Calculated properties

Si–C bond cleavage in the SiC or SiCO cluster model Si(OH)F2-CH2SiH3 by HF in aqueous solution, 3 added explicit waters, c(etchant) = 1 mol/L, along the associative path
functional: PBE0-D3(BJ)/SMD//B3LYP-D4
remark: this method missed its lab check
Gibbs energy of the reactant complex relative to the separated reactants (25 °C): 16.8 kJ/mol
Gibbs energy of the first transition state relative to the separated reactants (Si-F forms and 2 H transfers, 25 °C): 53.0 kJ/mol
Gibbs energy of the intermediate relative to the separated reactants (adduct, 25 °C): 25.8 kJ/mol
Gibbs energy of the second transition state relative to the separated reactants (Si-C breaks and H transfer, 25 °C): 144.9 kJ/mol
Gibbs energy of the product complex relative to the separated reactants (25 °C): -46.6 kJ/mol

low-density amorphous structure of InGaZnO4 at 5.53 grams per cubic centimetre, In atom (bonded to 5 O; 3.81 Å from the defect) at interstitial H (charge -1; as H on metal; nearest metals Zn at 1.6 Å, Zn at 1.7 Å, Zn at 2.9 Å, Zn at 3.1 Å and In at 3.3 Å)
functional: HSE06 on r2SCAN geometries
remark: such values missed their lab check, which had only other elements; a learned potential made the glass; usually not the lowest form at this charge
quadrupole coupling C_Q of ¹¹⁵In: 284 MHz

cubic indium(III) phosphide (space group F-43m, #216), (111) intrinsic stacking fault, 3% out-of-plane tensile strain, with work against the resulting constant stress counted in the energy
functional: HSE06 on r2SCAN geometries
step in an electron's potential energy across the fault (going towards the cation face): 0.030 eV

Te-substituted InAs (F-43m, 3.12% Te occupancy on the As site, 5.6×10²⁰ cm⁻³), neutral dopant repeated periodically, cell clamped at the dopant-free r2SCAN+rVV10 lattice, SO coupling ignored
functional: LAK on r2SCAN geometries
remark: the same calculation in HSE06 missed its lab check
computed change in the band gap (undoped host with as many electrons in jellium): -0.007 eV

HfO2/GaN(0001), Ga atom (bonded to 1 O at 1.89 Å and 3 N at 1.94 to 1.97 Å; 0.8 Å into the GaN from the interface at the Ga face (0001) of GaN) in a stack
functional: PBEsol ΔSCF on HSE06 geometries
remark: atoms' shifts narrowly missed their lab check; one small model of the interface
core-level Ga 2p binding-energy shift (relative to the mean line inside the GaN): 0.17 eV
initial-state part of the Ga 2p shift (relative to the mean line inside the GaN): 0.00 eV
final-state (screening) part of the Ga 2p shift (relative to the mean line inside the GaN): 0.17 eV

orthorhombic molybdenum tetraiodide (space group Cmc21, #36)
functional: rev-vdW-DF2
remark: open d shells are described poorly without a U
shortest I-Mo distance: 2.684 Å
shortest Mo-Mo distance: 2.997 Å

e + RuO2F → O + RuOF+ + 2e (dissociative ionization, gas phase)
functional: ωB97M-V//ωB97X-D3(BJ)
remark: not checked against measurements; unsure, as CCSD(T) disagrees
thermochemical threshold energy at 0 K: 13.41 eV

rock-salt MgO with 1 Sr for Mg in 16 formula units, stress-free, space group Im-3m, pseudocubic axes a ≤ b ≤ c, single domain at 0 K and fixed strain
functional: r2SCAN+rVV10 with PBEsol's Born charges and ε∞
remark: not checked against measurements; r2SCAN+rVV10 misses the rise in permittivity seen in real (Be,Mg)O films
permittivity between fields of ±1 MV/cm (along c): 12.2
polarization induced by 1 MV/cm (along c): 0.99 μC/cm²
energy density stored at 1 MV/cm (along c): 0.50 J/cm³

W (space group Im-3m), under a constant hydrostatic pressure of 4 GPa, in tension along [100], other stresses relaxed, stress and strain counted from the hydrostatic state
functional: r²SCAN
volume change (at 1% tensile strain): 0.5 %
volume change (at 2.5% tensile strain): 1.1 %
volume change (at 5% tensile strain): 2.2 %
volume change (at 7.5% tensile strain): 3.2 %
volume change (at 10% tensile strain): 4.0 %
volume change (at 12.5% tensile strain): 4.6 %

BaBi3 (space group Pm-3m), r2SCAN structure
functional: HSE06 + Boltzmann transport with a constant mean free path
remark: the same calculation in r2SCAN missed its lab check; without dispersion, so weakly bound layers or chains may lie too far apart; the lattice has imaginary phonons at 295 K in one or more functionals
apparent carrier density from the size of the mean Hall coefficient at 295 K: 4.60 ×10²² cm⁻³
Hall mobility at 295 K per nm of mean free path: 1.00 cm²/(V s)

monoclinic HZO (space group Pc, #7), point defect La_Zr, polar orthorhombic phase, Hf and Zr in alternate (001) planes, charge -1, atom: O with 1 Hf at 2.01 Å, 1 Zr at 2.05 Å and 1 La at 2.22 Å, 2.2 Å from the defect
functional: r2SCAN ΔSCF
remark: such values missed their lab check
core-level O 1s binding-energy shift (relative to the same site in the perfect crystal): -0.41 eV
core-level O 1s binding-energy shift (relative to the mean over O's sites in the perfect crystal): -0.63 eV
initial-state part of the O 1s shift (relative to the same site in the perfect crystal): -0.49 eV
final-state (screening) part of the O 1s shift (relative to the same site in the perfect crystal): 0.08 eV

wet-etch step in which aqueous H2O2 breaks the Y-O bond of the Y2O3 cluster model Y(OH)F(H2O)-OY(OH)2(H2O) while keeping its own O-O bond, explicit solvation by 3 further H2O, 1 mol dm⁻³ etchant, mechanism in which the metal first coordinates the new ligand
functional: ωB97M-V/SMD//B3LYP-D4
remark: this method missed its lab check; includes the metal's uptake of water; the metal may hold too few waters; forms with a further bridge, which can be much lower, were left out
electronic energy of the reactant complex relative to the separated reactants: -140.3 kJ/mol
electronic energy of the first transition state relative to the separated reactants (Y-O forms and H transfer): -121.8 kJ/mol
electronic energy of the intermediate relative to the separated reactants (with the bond whole and a new group other than water on the metal): -174.4 kJ/mol
electronic energy of the second transition state relative to the separated reactants (Y-O breaks): -129.4 kJ/mol
electronic energy of the product complex relative to the separated reactants: -138.0 kJ/mol

gas-phase reaction [Li(OEt)]2 → 2 Li(OEt)
functional: CCSD(T)//PBE0-D3(BJ)
remark: not checked against measurements
dissociation enthalpy at 298 K: 241.1 kJ/mol

4H-silicon carbide (space group P63mc, #186), point defect Mo_C, 4H polytype, C(h) site, neutral, Mo relaxed off-site into an interstitial-vacancy-like configuration, defect concentration 1×10²⁰ cm⁻³, T = 300 K, RTA
functional: PBEsol (partly with r2SCAN force constants) + T-matrix and Boltzmann transport
remark: the same calculation in r2SCAN missed its lab check; from a small supercell, whose images affect the defect strongly
phonon frequency (below which 50% of the heat is carried): 2.1 THz
phonon mean free path (below which 50% of the heat is carried): 1600 nm

gas-phase reaction AlFCl2 → AlCl2 + F
functional: ωB97M(2)//PBE0-D3(BJ)
remark: not checked against measurements
bond dissociation enthalpy at 298 K: 634.7 kJ/mol

AlCl3 adsorbed on hydroxylated rutile SnO2(110), with 4.7 terminal OH and 4.7 bridging OH per nm², molecular adsorbate, areal density 0.78 nm⁻²
functional: RPBE-D3//r2SCAN+rVV10
remark: not checked against measurements; depends on the slab's thickness; counts from the monomer, though the vapour can be largely dimers; a bond of the surface opens
adsorption energy (negative if bound): -1.77 eV

the gas-phase dissociation MoO2Cl(OtBu) → MoO2Cl + OtBu
functional: r2SCAN-D4//ωB97X-D3(BJ)
remark: not checked against measurements
bond dissociation energy at 0 K: 4.38 eV

gaseous CoCp(CNMe), name: (cyclopentadienyl)(methyl isocyanide)cobalt
functional: ωB97M-V without VV10//ωB97X-D3(BJ)
dipole moment: 5.38 D

fluorinated monoclinic ZrO2(-111), with 18.0 F per nm², ligand transfer F* + SiHCl(CH3)2 → Cl* + SiHF(CH3)2, which hands Cl to a top Zr atom (originally bonded to 5 F and 3 O), 1.33 nm² cell
functional: rev-vdW-DF2//r2SCAN+rVV10
remark: r2SCAN+rVV10 missed its lab check on barriers; a lower path may exist; includes a rearrangement after desorption; the starting site has a lower form; the surface is metastable, as it has a lower form
overall barrier (largest rise from any state to a later one, desorption included): 1.50 eV

Al on In's site with added H near the interface of amorphous Al2O3 on bixbyite In2O3(001), 3.7 Å into the bixbyite In2O3 from interface 1
functional: r²SCAN
remark: one site in one model; shallow levels aren't counted
stable charge across the gap of bixbyite In2O3: 1 e

NH2/NH-terminated a-Si3N4 (4.3 NH2 nm⁻², 4.3 NH nm⁻²), etch step (*N)2SiF2 + HF(g) → (*N)SiF3 + *NH (HF breaking the Si-N back bond; once the site has reacted with 1 HF), Si site with initial bond lengths Si-F 1.59, 1.61 Å and Si-N 1.73, 1.75 Å, breaking the 1.73 Å bond, 1.16 nm² cell
functional: transition-state theory on HSE06-D3(BJ)//r2SCAN+rVV10 with a ωB97M-V cluster correction
remark: r2SCAN+rVV10 missed its lab check on barriers; its edge-sharing tetrahedra may be unusually reactive; one patch of a glass that a learned potential made; one site of one small amorphous model; the surface is metastable, as it has a lower form
log10 of the rate of crossing the barrier in s⁻¹ (from the gas at 1 Torr, per free site, 25 °C): -13.2
log10 of the rate of crossing the barrier in s⁻¹ (from the gas at 1 Torr, per free site, 250 °C): -6.5
log10 of the rate of crossing the barrier in s⁻¹ (from the gas at 1 Torr, per free site, 600 °C): -2.9
log10 of the rate constant of crossing the barrier in s⁻¹ (from the adsorbed state, 25 °C): -9.0
log10 of the rate constant of crossing the barrier in s⁻¹ (from the adsorbed state, 250 °C): 0.1
log10 of the rate constant of crossing the barrier in s⁻¹ (from the adsorbed state, 600 °C): 5.0

one excess H2O in molecular or dissociated (2 OH) form in a-InGaZnO (In/Ga/Zn = 1/1/2), at a site beside a void where it rests at charge 0 as two hydroxyls, with O bonded to Ga at 1.89 Å, Zn at 2.05 Å, and O bonded to Ga at 1.91 Å, In at 2.11 Å, Fermi level at the conduction band minimum, against water vapour
functional: HSE
remark: a learned potential made the glass; not checked against measurements, and a related check on crystals missed; without dispersion; one site in one model
formation energy (charge 0): -1.10 eV

BO* dissociation to B* and O* on the Al/Co-terminated CoAl(110) surface
functional: optB88-vdW//rev-vdW-DF2
remark: the same calculation in rev-vdW-DF2 missed its lab check
activation barrier from the adsorbed reactant: 1.45 eV

an adlayer of MeCp on Rh(211), 1.07 nm² cell
functional: RPBE//rev-vdW-DF2
remark: not checked against measurements
mean formation energy per adsorbate (0.9 per nm², against CH4(g) and H2(g)): 5.96 eV
mean formation energy per adsorbate (1.9 per nm², against CH4(g) and H2(g)): 6.08 eV
mean formation energy per adsorbate (2.8 per nm², against CH4(g) and H2(g)): 6.56 eV

an extra F atom in amorphous Ti37Al27C36, in one cell, at the most stable site, with nearby atoms Al 1.82, Ti 2.12, Ti 2.16 Å away, without zero-point energy
functional: PBEsol on rescaled r2SCAN geometries
remark: not checked against measurements; a cell of the glass isn't fully settled; a learned potential made the glass
solution energy at the most stable site (per atom, from F2 gas): -3.96 eV

monoclinic hafnium dioxide, point defect W_Hf
functional: DD-RSH-CAM
remark: spin-orbit coupling matters here, and is left out; less sure for a partly filled d or f shell; a charge may not be stable
transition level above valence band (0/-1): 6.02 eV
transition level below conduction band (0/-1): 0.76 eV
transition level above valence band (-1/-2): 6.18 eV
transition level below conduction band (-1/-2): 0.61 eV

zinc-blende-type AlN alloyed with Y at a cation fraction of 33.3%, 0 GPa, Al32Y16N48 quasirandom supercell, single configuration
functional: DFT-LDA
remark: not checked against measurements
lattice constant a: 4.613 Å

a-InGaZnO (In:Ga:Zn = 1:3:2), In atom (neighbours O at 2.04, 2.10, 2.14, 2.15 and 2.23 Å; nearest metal Ga at 3.01 Å; 4.62 Å from the defect) at an O vacancy (charge +1; the missing O was bonded to 1 In and 2 Ga; nearest metals Ga at 1.8 Å, Ga at 1.8 Å, In at 2.5 Å, Ga at 3.0 Å and Zn at 3.2 Å)
functional: r²SCAN
remark: a learned potential made the glass; this form is never the stable one in HSE06
net s spin on the atom (in its PAW sphere): 0.001 electrons
net p spin on the atom (in its PAW sphere): 0.001 electrons
net d spin on the atom (in its PAW sphere): 0.001 electrons

orthorhombic dimolybdenum carbide (space group Pbcn, #60), vacancy-mediated migration of copper, Mo-site substitution plus Mo vacancy, a < c < b cell convention
functional: PBEsol on r2SCAN geometries
remark: not checked against measurements
solute-vacancy binding energy (positive if they attract): 0.32 eV

the gas-phase dissociative ionization e⁻ + Ru(OMe) → Ru + OCH3⁺ (rearranged) + 2 e⁻
functional: r2SCAN-D4//ωB97X-D3(BJ)
remark: not checked against measurements; an atom's spin-orbit lowering may be too small
thermochemical threshold energy at 0 K: 10.25 eV

gaseous SeO2F2, name: difluorodioxoselenium
functional: B2GP-PLYP-D3(BJ)//ωB97X-D3(BJ)
adiabatic electron affinity: 2.87 eV

transition state of the gas-phase ligand exchange AlH(CH3)2 + SiH3N(CH3)2 → AlH(N(CH3)2)(CH3) + SiH3CH3, singlet reaction channel
functional: ωB97X-D3(BJ)
Si-C distance (forming bond): 2.15 Å
Si-C Mayer bond order (forming bond): 0.67